## interstitial O near the a-Al2O3/a-InGaZn4O7 interface, 0.3 Å into the amorphous Al2O3 from interface 2, bonded to 1 Al + 1 O at charge 0, bonded to 2 Al + 1 Ga at charge -2
TASK results
remark: one site in one model; a metastable level in HSE06; not converged with the cell's size; the same calculation in HSE06 missed its lab check
transition level above valence band of amorphous InGaZn4O7 (0/-1): 0.67 eV
transition level above valence band of amorphous InGaZn4O7 (-1/-2): 0.45 eV

## V_O defect in the interface region of a-HfO2 on a-InGaZn4O7, 2.0 Å into the amorphous InGaZn4O7 from interface 2, at a site bonded to 1 Ga + 1 In + 2 Zn
r2SCAN results
remark: one site in one model; one charge is only metastable; the glass itself may hold the carrier; the defect moves or rebonds away from this site; includes a wider rearrangement of the stack; a lower structure may be missing; the same calculation in HSE06 missed its lab check
transition level above valence band of amorphous InGaZn4O7 (+2/0): 1.80 eV